Calculated properties

With PBE+U, we obtain for GdRhAl intermetallic [Pnma] an E_f of -0.85 eV per atom.

With DFT (PBEsol), we obtain for Zr2SnSiO8 [Pmmm] an E_f of -2.72 eV per atom.